Computed values

formula & case & theory & remark & ²⁹Si principal hyperfine coupling constant (smallest in magnitude) [MHz] & median-magnitude eigenvalue of A(²⁹Si) [MHz] & ²⁹Si HF tensor principal value A$_{ii}$ (largest in magnitude) [MHz] \\
\hline
diamond cubic Si & substitutional Ga impurity paired with a substitutional Ga impurity, charge -1, spin 1/2, about D3d symmetry, nucleus: Si with 4 Si at 2.34 to 2.36 Å, 3.88 Å from the atom with the most spin, mean of 12 alike & HSE06 hybrid DFT & the isotropic part lacks core polarization & 0.88 & 1.04 & 1.40 \\